First-principles data

SeTe₂Zn₃ [C222, No. 21] by PBEsol => calculated band gap 0.35 eV